DFT results

[r2SCAN] Si4C (space group C2/m, #12), point defect V_Si[0] (site 2 of 4), Si-rich limit, 30-atom supercell: formation energy E_f = 2.20 eV
[PBEsol] SnSrS3 (space group R-3, #148), (11-20)-oriented surface, 10.2 Å thin film: E_vac − E_CBM = 4.79 eV